| compound | symmetry | system | method | remark | result |
|---|---|---|---|---|---|
| beta-tin | I41/amd, #141 | dilute-limit Ag incorporation | r2SCAN | it replaces Sn | heat of solution with respect to the pure elemental solute 0.36 eV; relaxation volume ΔV_rel -10.1 Å³ per solute atom; strongest solute–vacancy binding energy among neighboring sites -0.06 eV |
| monazite-type bismuth(III) phosphate | - | Sn on the Bi site | r2SCAN with HSE06 band edges | - | ZPL (e⁻ capture at q = 0) 3.11 eV; reorganisation energy λ for electron capture by a centre of charge 0 1.48 eV; mean phonon energy ħω for electron capture at q = 0 61 meV; lower bound to the Huang-Rhys S factor for electron capture at a centre in charge state 0 24.2; classical ΔEb for nonradiative electron capture at charge 0 0.45 eV; peak emission energy Eem for electron capture at charge 0 (if radiative) 1.63 eV |
| Li2In2SiSe6 | Cc | In vacancy, site 4a at 0.34 0.07 0.01 | r2SCAN+rVV10 with HSE06 band edges | further charges may be stable | double donor level (+/2+) above Ev 0.38 eV; double donor level (+/2+) below Ec 2.08 eV; transition level (-/+) above Ev 1.04 eV; transition level (-/+) below Ec 1.41 eV; transition level (3-/-) above Ev 1.74 eV; transition level (3-/-) below Ec 0.72 eV |
| LuY3O6 | C2 | interstitial Y | r2SCAN with HSE06 band edges | further charges may be stable | double acceptor level (2-/-) above Ev 5.13 eV; double acceptor level (2-/-) below Ec 0.47 eV |
| ordered ZnSe0.5S0.5 | R3m, #160 | - | r2SCAN | - | energy above the ground-state hull 13 meV/atom; cohesive energy 3.01 eV atom⁻¹; crystallographic density Dx 4.75 g/cm^3 |
| Sr5Ti2N6 | C2/c, #15 | Ti self-interstitial | HSE06 | further charges may be stable | transition level (3+/4+) above Ev 1.44 eV; transition level (3+/4+) below Ec 1.15 eV; triple donor level (2+/3+) above Ev 1.87 eV; triple donor level (2+/3+) below Ec 0.72 eV; double donor level (+/2+) above Ev 2.22 eV; double donor level (+/2+) below Ec 0.37 eV |
| SmCu2Ge2(101) surface | I4/mmm, #139 | outermost layer half a layer of Sm, subsurface Cu | r2SCAN | - | surface energy per unit area 1.43 J/m^2 |
| Sc2Te5O13(001) surface | P-1, #2 | outermost layer Te (out of TeO), subsurface O (out of TeO) and O, from the bulk band edges | r2SCAN+rVV10 | - | valence band maximum below the vacuum level 5.48 eV |
| CaSn(BO3)2 | R-3 | interstitial H, in the growth that favours it most | r2SCAN with HSE06 band edges | - | formation energy ΔEf with the Fermi level at the center of the bandgap 1.08 eV |
| ZnTi(BO3)2 | P21/c, #14 | Li on the Zn site | r2SCAN with HSE06 band edges | further charges may be stable | ZPL (e⁻ capture at q = 0) 3.38 eV; reorganisation energy λ for electron capture by a centre of charge 0 1.29 eV; mean phonon energy ħω for electron capture at q = 0 82 meV; lower bound to the Huang-Rhys S factor for electron capture at a centre in charge state 0 15.7; classical ΔEb for nonradiative electron capture at charge 0 0.85 eV; peak emission energy Eem for electron capture at charge 0 (if radiative) 2.10 eV |
| Sr3Ga2O6 | I4/mmm | N on O's site, site 8g at 0 0.5 0.08 | HSE06 | - | acceptor ionization energy (-/0) 2.06 eV; acceptor level (-/0) below Ec 0.79 eV |
| pentatungsten trisilicide (W5Si3) | I4/mcm, #140 | dilute-limit Ca incorporation | r2SCAN | it replaces W; with a chemical potential of 0.0 eV for the replaced atom | heat of solution with respect to the pure elemental solute 1.39 eV |
| hexagonal lanthana | P-3m1, #164 | La monovacancy | HSE06 | further charges may be stable | triple donor level (2+/3+) above Ev 0.32 eV; triple donor level (2+/3+) below Ec 4.96 eV; double donor level (+/2+) above Ev 0.83 eV; double donor level (+/2+) below Ec 4.45 eV; transition level (-/+) above Ev 1.18 eV; transition level (-/+) below Ec 4.09 eV |
| In2Bi(0001) surface | P63/mmc, #194 | outermost layer half a layer of In, subsurface InBi | r2SCAN+rVV10 | - | E_vac − EF 4.09 eV |
| Ag2VF8 | C2/m | - | r2SCAN+rVV10 | - | computed energy band gap 0.00 eV |
| zincblende Si0.5Ge0.5 | - | H in an interstitial position complexed with a Si monovacancy, ordered alloy phase | r2SCAN | - | donor level (0/+) above Ev -0.02 eV; acceptor ionization energy (-/0) 0.28 eV; double acceptor level (2-/-) above Ev 0.65 eV; triple acceptor level (3-/2-) above Ev 0.91 eV |
| BeSiP2 | I-42d, #122 | antisite P on the Si sublattice | r2SCAN with HSE06 band edges | - | donor level (0/+) above Ev 1.81 eV; donor ionization energy (0/+) 0.06 eV |
| LaAuOSe(023) surface | Cmme, #67 | outermost layer Se, subsurface La, from the bulk band edges | r2SCAN | - | valence band maximum below the vacuum level 4.52 eV |
| C8H8Cu2N8 | P21/c | (011) surface, ending in Cu (out of Cu2C2N) over C, N, N2H, H, CuC2N (out of Cu2C2N) and N, from the bulk band edges | r2SCAN+rVV10 | - | valence band maximum below the vacuum level 5.14 eV |
| Hf2ON2 | I4/mmm | neutral Hf vacancy, Hf-rich | r2SCAN | - | energy of formation 13.46 eV |
| Sc2Mo3Si4(100) surface | Pnma, #62 | outermost layer Mo3Si2, subsurface Si and, on the other side, outermost layer Si, subsurface 4 Sc | r2SCAN | - | avg. surface energy γs 2.35 J/m^2; isotropic part of the mean tensile surface stress 2.3 N/m |
| calcium silicon nitride (CaSiN2) | Pbca, #61 | N self-interstitial | r2SCAN with HSE06 band edges | further charges may be stable | ZPL (e⁻ capture at q = 0) 2.79 eV; reorganisation energy λ for electron capture by a centre of charge 0 1.01 eV; mean phonon energy ħω for electron capture at q = 0 93 meV; lower bound to the Huang-Rhys S factor for electron capture at a centre in charge state 0 10.9; classical ΔEb for nonradiative electron capture at charge 0 0.78 eV; peak emission energy Eem for electron capture at charge 0 (if radiative) 1.77 eV |
| La2Mg4IrPd(010) surface | Amm2, #38 | outermost layer La2Mg4IrPd, subsurface La2Mg4IrPd | r2SCAN | - | scalar surface stress ½ Tr f (positive if tensile) 0.7 N/m |
| TlHgPS4 | P21/m | - | r2SCAN+rVV10 | - | formation energy -0.33 eV atom⁻¹ |